Computed values

Task: estimate the HSE06 ΔSCF on r2SCAN+rVV10 geometries result for a C atom (in C5HF6O2; bonded to H and 2 C) of reacted hexafluoroacetylacetone (enol) (split into C5HF6O2 (on Si) and H (on O)) on surface of dried amorphous SiO2, with exposed Si atoms under strain and 1.4 free OH per square nanometre (at a coverage of 0.69/nm²) (remark: not checked against measurements; one small patch, and a learned potential made the glass; the surface is metastable, as it has a lower form; other products may be lower).
Answer: chemical shift ΔE_b of the C 1s binding energy relative to the C site bonded to H and 2 C in gas-phase hfacH -0.53 eV

Q: What does r2SCAN ΔSCF on r2SCAN+rVV10 geometries give for a C atom (bonded to 3 H and C; C-C 1.50 Å; one of 3 alike) of intact adsorbed Si(OEt)4 on adsorbate-free Ru (0001) facet (at a coverage of 0.99/nm²) (remark: not checked against measurements; the hole is probably overscreened in this small cell)?
A: The core-level C 1s binding-energy shift (relative to C bonded to 3 H and C in gaseous Si(OEt)4, after adding the adsorbate-free surface's work function) is -0.05 eV and the final-state (screening) part of the C 1s shift (relative to C bonded to 3 H and C in gaseous Si(OEt)4, after adding the adsorbate-free surface's work function) is -2.10 eV.

Q: What does r2SCAN ΔSCF on r2SCAN+rVV10 geometries give for a C atom (bonded to H and 2 C, and to 2 Mo of the surface) of intact adsorbed (benzene)(1,3-cyclohexadiene)ruthenium on Mo(110), with half a layer of O in threefold hollows (2×1) (coverage 0.89 per nm²) (remark: not checked against measurements; partly dissociated, with a bond stretched by over 18%; at best metastable, as a reacted form is lower)?
A: The core-level C 1s binding-energy shift (relative to C bonded to H, 2 C and Ru in gaseous Ru(C6H6)(chd), 1.42, 1.42 and 2.21 Å from its heavy neighbours, after adding the adsorbate-free surface's work function) is -1.22 eV, the initial-state part of the C 1s shift (relative to C bonded to H, 2 C and Ru in gaseous Ru(C6H6)(chd), 1.42, 1.42 and 2.21 Å from its heavy neighbours, after adding the adsorbate-free surface's work function) is 1.10 eV and the final-state (screening) part of the C 1s shift (relative to C bonded to H, 2 C and Ru in gaseous Ru(C6H6)(chd), 1.42, 1.42 and 2.21 Å from its heavy neighbours, after adding the adsorbate-free surface's work function) is -2.32 eV.

Task: estimate the HSE06 ΔSCF on r2SCAN+rVV10 geometries result for a C atom (in C2H6AlO; bonded to 3 H and C) of the adsorbed product of the step O-AlEt2* + H2O → O-AlEt(OH)* + C2H6 (earlier: AlEt3 monomer binds at O-H and loses Et as C2H6) on hydroxylated α-Al2O3(0001) termination with 15.3 μ-OH/nm² (at a coverage of 0.73/nm²) (remark: not checked against measurements; the product may have lower forms).
Answer: E_B(C 1s) − E_B(C 1s of C bonded to 3 H and C in gaseous AlEt3) -1.41 eV

Task: estimate the PBEsol ΔSCF on r2SCAN+rVV10 geometries result for a C atom (in C3H8N; bonded to 3 H and N) of the adsorbed product of the step Si-H* + Hf(NEtMe)4 → Si-NEtMe* + HfH(NEtMe)3 on 2×1-reconstructed Si(100) slab with both atoms of every dimer singly H-terminated (at a coverage of 0.85/nm²) (remark: not checked against measurements; the product may have lower forms).
Answer: binding-energy offset of the C 1s photoemission line from that of C bonded to one N and 3 H in Hf(NMeEt)4 gas -0.55 eV

Task: estimate the PBEsol ΔSCF on r2SCAN+rVV10 geometries result for a C atom (in C9H17HfN2O3; bonded to H, O and 2 C; one of 2 alike) of the adsorbed product of the step O-Hf(C5H5)(NMe2)2* + O3 → O-Hf(NMe2)2(C5H5O3)* (earlier: HfCp(NMe2)3 binds at O-H and loses NMe2 as HNMe2) on monoclinic HfO2(-111) hydroxylated to 2.3 bridged and 2.3 terminal OH groups/nm² (at a coverage of 0.76/nm²) (remark: not checked against measurements; the product may have lower forms).
Answer: C 1s BE shift from gas-phase CpHf(NMe2)3 (reference atom: C bonded to H, 2 C and Hf) 1.47 eV

Task: estimate the PBEsol ΔSCF on r2SCAN+rVV10 geometries result for a C atom (bonded to 3 H and C) of intact adsorbed Pt(MeCp)Me3 on adsorbate-free Ir (111) facet (at a coverage of 0.98/nm²) (remark: not checked against measurements).
Answer: core-level C 1s binding-energy shift (relative to C bonded to 3 H and C in gaseous Pt(MeCp)Me3, after adding the adsorbate-free surface's work function) -0.58 eV